Computed values

Formula & Symmetry & Case & Functional & Remark & Result & lab value \\
\hline
BST50 & Amm2, no. 38 & - & DFT-PBE & - & average volume per atom 13 Å^3/atom & - \\
KLaNb2O6 & P4/mmm & - & DFT-PBE & - & DOS near E$_F$ (about ±0.2 eV) 0.291 states/eV per atom & - \\
GeHfO$_4$ & P2$_1$/c, no. 14 & - & DFT-r2SCAN & - & theoretical E$_g$ 3.3 eV & - \\
WN & P63mc & - & DFT-PBEsol & - & Debye temperature Θ$_D$ from the average sound velocity 339.8 K & - \\
AlIn$_2$As$_3$ & P3m1, no. 156 & - & DFT-PBEsol & doubtful & ΔH$_f$ -0.2 eV per atom & - \\
SiSn & Pmma, no. 51 & -1.2% biaxial strain in the (100) plane & DFT-HSE06 & - & theoretical direct band gap 0.163 eV & - \\
Al$_4$P$_3$As & Cm, no. 8 & +2.4% biaxial strain in the (001) plane & DFT-PBE & - & static k value 11 & - \\
GaScN$_2$ & P3m1, no. 156 & - & DFT (LDA) & doubtful: it includes the strain energy of another functional's geometry & ΔH$_f$ -1.3 eV per atom & - \\
TiHfC$_2$ & P4/mmm, no. 123 & - & DFT-PBE & - & C$_{33}$ 513.3 GPa; C$_{44}$ 162.9 GPa; Drude ħω_p (rms average over x, y and z) 3.503 eV; basal-plane Drude plasma energy ħω_p 3.460 eV; Drude plasma energy ħω_p along the c axis 3.587 eV; orientation-averaged ρλ product 25.25 10⁻¹⁶ Ω m² & - \\
Ga$_4$N$_3$F$_3$ & C2, no. 5 & - & PET-MAD-S 1.6 (machine-learned potential) & - & ΔH$_f$ -1.3 eV per atom & - \\
AuMg$_3$ & P6$_3$/mmc, no. 194 & +1.6% biaxial strain in the (0001) plane & DFT-PBE & - & a-axis lattice constant 4.782 Å; lattice parameter c 8.483 Å; D$_{calc}$ 5.336 g/cc; average distance from each atom to its closest neighbor 2.765 Å; minimum distance from Mg to its nearest neighbors 2.761 Å; maximum first-shell bond length around magnesium 3.129 Å & unstrained AuMg3 (DO18, P63/mmc): a = 4.64, c = 8.46 Å \\
YScN$_2$ & P3m1, no. 156 & - & DFT-PBE & - & bulk elastic modulus 128 GPa & - \\
selenium & P3$_1$21, no. 152 & - & PBE+D3(BJ) & - & theoretical E$_g$ 0.4 eV & band gap 1.79 eV (hexagonal (grey, metallic), 300 K) \\
YPSe$_2$Te$_2$ & P-6m2, no. 187 & - & PBE+D3(BJ) & - & DOS near E$_F$ (about ±0.2 eV) 0.431 states/eV per atom & - \\
A7 antimony & - & at 3 GPa & DFT-PBEsol & - & volume strain ε$_V$ -5.707 % & - \\
HfAl$_2$SrO$_6$ & Imm2, no. 44 & -1.6% biaxial strain in the (001) plane & DFT-PBE & - & conduction-band effective mass 1.18 mₑ & - \\